Simulation summary

1. the gas-phase ligand exchange Ta(CH3)3Cl2 + Si2H6 → TaH(CH3)3Cl + SiH3SiH2Cl: PW6B95-D3(BJ)//ωB97X-D3(BJ) (remark: not checked against measurements; the saddle lies below the separated products) H(TS) − H(separated reactants) at 298 K on the singlet (S = 0) surface 97.7 kJ mol⁻¹
2. single ruthenium adatom on ruthenium (0001) with a quarter-monolayer sulfur coverage: r2SCAN+rVV10 (remark: functionals disagree on its spin; the added element's arrangement is assumed) nearest-neighbour distance to Ru at the preferred adsorption site 2.42 Å, height h at the preferred adsorption site, above the top atom of the clean surface 0.27 Å, Bader partial charge at the energetically preferred site 0.34 e, magnitude of the Hirshfeld atomic spin population N↑ − N↓ of the adatom at the minimum-energy site 1.48 Bohr magnetons